Calculated properties

Compound, Symmetry, Case, Functional, Magnetic moment per atom [μ_B/atom]
VMo2TaSe8, P3m1, "+1.5% uniaxial strain along [11-20], other dimensions held", r2SCAN+rVV10, 0.14
MgHf2Ni9, #123, "+2.4% biaxial strain in the (001) plane, other dimensions held", BEEF-vdW, 0.07
Fe4RhPd3, #123, -, r²SCAN, 1.86
PuAl3, Pm-3m, +1.5% biaxial strain in the (001) plane, rVV10, 0.00
Pt4NiHg, P4/mmm, -, DFT-LDA, 0.19
Fe2Co4Si3Ge, #25, +1% uniaxial strain along [001], GGA-PBEsol, 0.44
CoCrF6, #148, -, MGGAC, 0.12
Mo2InGaO8, #44, -, WC, 0.15